{"formula": "ordered AlSb₀.₅As₀.₅", "sg": "P4̄m2", "xc": "PBE+D3", "maximum zone-centre phonon frequency ω_max of the modelled cell [cm-1]": 366.0, "energy of mixing ΔE_mix (reference states: AlAs and AlSb, both in space group F4̄3m) [meV per atom]": 34.50}
{"formula": "Zr₃SiGe₂N₈", "sg": "C2", "xc": "PET-OMat-S+D3(BJ) (machine-learned potential)", "maximum zone-centre phonon frequency ω_max of the modelled cell [cm-1]": 833.3}